First-principles data

r2SCAN meta-GGA run on K2Dy(CO3)(PO4) (P2_1/m, No. 11) finished: electron mass (at 5° from the normal to the bc plane) = 0.56 m_e, electron mass (along b) = 0.62 m_e, electron mass (at 5° from c) = 0.63 m_e
r²SCAN+rVV10 run on RbGeVSe3 (P2_1/m, No. 11) finished: electron mass (along b) = 3.0 m_e, electron mass (at 16° from c) = 5.8 m_e, electron mass (at 16° from the normal to the bc plane) = 13 m_e